Calculations on monoclinic GeSiCSn (Cm, No. 8) (biaxially strained by +0.75% in the (100) plane) with DFT-LDA yield a density of states N(E) averaged over approximately EF ± 0.2 eV of 0.253 states/eV per atom, a strain energy of 0.950 meV per atom and an average in-plane stress (tensile positive) of 1.029 GPa. Calculations on hexagonal MnTe (manganese telluride) (P63/mmc, No. 194) (+1.5% (11-20) biaxial strain, out-of-plane dimension fixed) with PBE+rVV10L (remark: doubtful) yield a density of states N(E) averaged over approximately EF ± 0.2 eV of 0.294 states/eV per atom. With DFT (PBE), we obtain for tetragonal Ta2WMo2 (I4mm, No. 107) (biaxially strained by -0.75% in the (001) plane) a density of states N(E) averaged over approximately EF ± 0.2 eV of 0.496 states/eV per atom, a strain energy of 2.715 meV per atom and an average in-plane stress (tensile positive) of -3.490 GPa. With DFT (r2SCAN), we obtain for orthorhombic FeRhPtAl (Pmmm, No. 47) a density of states N(E) averaged over approximately EF ± 0.2 eV of 0.609 states/eV per atom, a Fermi velocity averaged over the Fermi surface of 3.331 10⁵ m/s, a spin polarisation near the Fermi level of -72.78 % and a maximum local spin moment of 3.257 μB.